With ωB97M-V//ωB97X-D3(BJ), we obtain for loss of I⁻ from gaseous RuI2⁻ to give RuI (remark: not checked against measurements) an energy change on dissociation at 0 K of 2.69 eV.
With r2SCAN-D4//ωB97X-D3(BJ), we obtain for the dissociation of SiOCl2 into SiOCl and Cl in the gas phase (remark: not checked against measurements) a bond dissociation energy D_0 of 4.24 eV.
With HISS, we obtain for S on O's site in monoclinic HfO2 in P21/c (on the O site with 3 Hf neighbours at a mean 2.08 Å, net spin 0 μB at charge +6 and 1 μB at charge +5, in a metastable form at charge +5) (remark: it has rearranged away from the named sites; the same atoms are lower as another defect; one charge is never the lowest (negative U); an unsure charge correction; this method missed its lab check) a transition level ε(+6/+5) measured from the VBM of 3.53 eV and a transition level ε(+6/+5) measured down from the CBM of 3.05 eV.
Calculations on isopropanol adsorbed on NH2/NH-terminated amorphous Si3N4 (4.3 NH2/nm², 4.3 NH/nm²) (1.16 nm² slab cell, gas phase at 10 Pa) with transition-state theory on HSE06-D3(BJ)//r2SCAN+rVV10 (remark: not checked against measurements; one patch of a glass that a learned potential made; the slab has a lower form) yield a log₁₀ of the equilibrium fractional surface coverage of the undissociated molecule at 250 °C, reactions excluded of -4.6.
Calculations on the reaction Ru(dmbd)(CO)3 → Ru(dmbd)(CO)2* + CO* (Ru(dmbd)(CO)3 = tricarbonyl(2,3-dimethylbutadiene)ruthenium) at a full inhibitor layer of butanal (bound by butanal → C4H7O* + ½ H2; 5.6 per nm²) on bare TiN(100) (1.78 nm² cell) with optB88-vdW//r2SCAN+rVV10 (remark: not checked against measurements; the inhibitors move aside, over an unknown barrier) yield an adsorbed-product state energy with respect to the isolated reactants of 1.81 eV.
Calculations on gaseous Co(CO)2(NO)(NH3) (name: amminedicarbonyl(nitrosyl)cobalt) with ωB97M-V without VV10//ωB97X-D3(BJ) (remark: spin-contaminated) yield a molecular dipole moment of 5.41 D.
Calculations on Se on Ge's site in zinc-blende GeSi in F-43m (ordered model, charge +2, no free-carrier scattering, 1e20 defects/cm³, 300 K, relaxation-time approximation) with r2SCAN + T-matrix and Boltzmann transport (remark: this method missed its lab check on dopants that give free carriers; the real, disordered material conducts heat much less well) yield a phonon frequency at 50% cumulative lattice thermal conductivity of 1.9 THz and a mean free path below which phonons carry 50% of the heat of 830 nm.
With HSE06 on r2SCAN geometries, we obtain for an O atom (bonded to 1 Ga and 2 Zn; 2.58 Å from the defect) at interstitial H (charge -1; as H on metal; nearest metals Zn at 1.7 Å, Zn at 1.9 Å, In at 2.2 Å, Ga at 2.7 Å and Ga at 3.1 Å) in amorphous InGaZnO4 cooled from the melt at 3 K/ps (remark: such values missed their lab check; a learned potential made the glass; usually not the lowest form at this charge; includes a lasting rearrangement of the glass) a ¹⁷O quadrupolar coupling constant C_Q of 5.34 MHz.
Calculations on the bond-breaking step that turns adsorbed CH2OH into adsorbed HCHO plus hydrogen adatom on Co/Si-terminated CoSi(100) with r2SCAN+rVV10//rev-vdW-DF2 (remark: the same calculation in rev-vdW-DF2 missed its lab check; the slab's lower magnetic state isn't used) yield an activation barrier relative to the adsorbed reactant of 0.73 eV.
Calculations on a two-atom system of uncharged Na and Ag in free space (screened-to-unscreened ratio of the internuclear potential, for the lowest state found) with scalar-relativistic r2SCAN (remark: not checked against measurements) yield a screening function at r = 0.2 Å of 0.255, a screening function at r = 0.25 Å of 0.196, a screening function at r = 0.3 Å of 0.154, a screening function at r = 0.35 Å of 0.124, a screening function at r = 0.4 Å of 0.102 and a screening function at r = 0.45 Å of 0.0835.
Calculations on the elementary step Si2Cl6* → 2SiCl3* on silicon-terminated PtSi(011) (indexed with b < a < c) with optB88-vdW//rev-vdW-DF2 (remark: not checked against measurements) yield an energy change of the surface reaction, each species adsorbed on its own of -1.68 eV.
With PBEsol ΔSCF on r2SCAN+rVV10 geometries, we obtain for a Cl atom (in Cl3MoO; bonded to Mo, and to Mo of the surface; one of 2 alike) of reacted MoOCl4 (split into Cl3MoO (on Mo and O) and Cl (on Mo)) on Mo(110) with one threefold-site O atom per two top-layer Mo atoms (2×1 periodicity) (surface coverage 0.89 nm⁻²) (remark: not checked against measurements; other products may be lower) a chemical shift of the chlorine 2p3/2 binding energy relative to chlorine bonded to molybdenum in MoOCl4 vapour, corrected by adding the work function of the adsorbate-free surface of -1.93 eV.
Calculations on the gas-phase dissociation In(MeCp)⁺ → In + MeCp⁺ with ωB97M-V//ωB97X-D3(BJ) (remark: not checked against measurements; a structure keeps a stray imaginary mode; a ground state's spin is unsure) yield an energy change on dissociation at 0 K of 3.55 eV.
With r2SCAN+rVV10, we obtain for partially Br-substituted Si(100)-(2×1):H (one H per dimer atom, 5.1 H nm⁻² exchanged for Br) (1.18 nm² surface cell) a mean Bader charge before modification of surface Si bonded to 1 Br of the added atoms of 0.68 e, a mean Bader charge of surface Si bonded to 1 added Br, after modification of 0.61 e, a mean interatomic distance, prior to modification, along the Si–Si back bonds that stay intact, for surface Si binding 1 added Br of 2.373 angstrom and a mean d(Si–Si) of intact back bonds, post-modification, surface Si with 1 added Br of 2.376 angstrom.
With ωB97X-D3(BJ), we obtain for gaseous SnMe3(CF3) (name: trimethyl(trifluoromethyl)tin) a vibrational zero-point energy of 3.330 eV.
With HSE06, we obtain for substrate-free 1L-GaTe with one adsorbed Te atom (remark: a charge is only barely stable; such values missed their lab check) a transition level ε(+1/0) measured from the VBM of 0.06 eV, a transition level ε(+1/0) measured down from the CBM of 2.11 eV and an absolute (+1/0) transition level (vacuum level = 0) of -5.67 eV.
With RPBE//rev-vdW-DF2, we obtain for MoO2Cl2* → MoOCl2* + O* on Si-terminated tetragonal MoSi2(112) with 16.9 preadsorbed Si atoms/nm² (surface cell area 1.24 nm²) (remark: the layer has a lower arrangement that the search missed; the saddle has no imaginary mode on a rigid slab; the surface itself rearranges; counts from the reactant's rearranged layer; the top may be too high, as its layer is in a higher form than the reactant's; the clean surface was searched harder than the layer; the saddle is mainly another motion than the bond's breaking; further bonds break past the saddle) a change in transition-state energy from the clean surface, with both energies relative to the gas of 0.43 eV.
With r2SCAN-D4//ωB97X-D3(BJ), we obtain for the gas-phase dissociative ionization e⁻ + HfCp2Cl → HfCpCl⁺ + Cp + 2 e⁻ (remark: not checked against measurements) a 0 K thermochemical limit for the reaction of 10.93 eV.
Calculations on an O atom (bonded to 1 Ga and 3 Zn; 3.50 Å from the defect) at an O vacancy (charge 0; the missing O was bonded to 2 In and 2 Zn; nearest metals In at 1.6 Å, Zn at 1.8 Å, Zn at 2.1 Å, In at 2.3 Å and Ga at 3.7 Å) in amorphous In-Ga-Zn oxide (In:Ga:Zn = 5:1:6) with r2SCAN (remark: such values missed their lab check; a learned potential made the glass) yield a ¹⁷O quadrupolar coupling constant C_Q of -2.36 MHz and a quadrupole asymmetry parameter η of 0.73.
With HSE06 on r2SCAN geometries, we obtain for an O atom (neighbours Ga at 1.81 Å (which has 4 O), In at 2.11 Å (5 O), In at 2.34 Å (5 O); 2.06 Å from the defect) at an O vacancy (charge +2; the missing O was bonded to 1 In, 1 Ga and 1 Zn; nearest metals Zn at 1.7 Å, Ga at 2.0 Å, In at 2.3 Å, Ga at 2.6 Å and Ga at 2.8 Å) in amorphous InGaZnO_x (In/Ga/Zn molar ratio 1/3/2) (remark: such values missed their lab check; a learned potential made the glass) a ¹⁷O quadrupolar coupling constant C_Q of 6.62 MHz and a quadrupole asymmetry parameter η of 0.41.
With BEEF-vdW on rescaled rev-vdW-DF2 geometries, we obtain for Ti in place of one Nb atom 0.7 Å below the Si-terminated NbSi2(10-12) surface (remark: the same calculation in rev-vdW-DF2 missed its lab check on pure metals) a formation energy of substitutional Ti on the Nb site (referenced to the elemental solids) of -0.04 eV and a segregation energy relative to the equivalent site 4.1 Å below the surface (negative if this site is favored) of -0.14 eV.
Calculations on the reaction OH* + BuPO3H2 → O2P(OH)Bu* + H2O (BuPO3H2 = butylphosphonic acid) on Cu2O(100) slab with 5.6 bridge-bonded OH per nm² (native Cu oxide model) (1.43 nm² supercell) with r2SCAN+rVV10 (remark: not checked against measurements) yield an adsorbed-product state energy with respect to the isolated reactants of -1.18 eV, a reaction energy from the separated reactants to the separated products of -1.03 eV, a reaction energy including product desorption, relative to the separated reactants, with the surface annealed of -1.22 eV and a product desorption energy of 0.15 eV.
Calculations on the reaction Si2H6(g) → Si2H5* + H* (dissociative adsorption) at the two atoms of one dimer (bare Ge and bare Ge) on 2×1-reconstructed clean Ge(001) surface at −3.0% biaxial in-plane strain (2.41 nm² surface cell) with r2SCAN+rVV10 (remark: not checked against measurements) yield an adsorption energy before reaction (negative if bound) of -0.52 eV and a reaction energy ΔE, separated reactants → product of -1.76 eV.
Calculations on non-polar orthorhombic (Pbcn) HfO2 with Ce on 12.5% of the cation sites, with the dopants filling adjacent cation planes in turn, normal to the polar phase's a axis (variable-cell relaxation to zero stress, Hf28Ce4O64 supercell) with r2SCAN yield a minimum pseudocubic lattice parameter of 4.973 angstrom, an intermediate edge length of the pseudocubic cell of 5.261 angstrom and a max(a_pc, b_pc, c_pc) of 5.751 angstrom.